{"formula": "N-incorporated SiO2 on Si(001)", "case": "Si atom (bonded to 3 O at 1.60 to 1.63 Å and 1 S at 2.10 Å; bonded to the added S; 2.2 Å into the amorphous SiO2 from the interface) at an N dangling bond (backed by two Si) with S in place of the N (charge 0; 2.1 Å into the amorphous SiO2 from the interface) in a stack", "xc": "PBEsol ΔSCF on HSE06 geometries", "remark": "atoms' shifts narrowly missed their lab check; one small model of the interface; the frozen core made Si's shifts 12% too large in test molecules; includes this model's interface dipole", "Si 2p binding energy minus its mean over interior atoms of the silicon without the defect [eV]": 3.20, "Si 2p initial-state shift with respect to the average binding energy in the interior of the silicon without the defect [eV]": 1.53, "final-state contribution to the Si 2p core-level shift relative to the mean line inside defect-free Si [eV]": 1.67}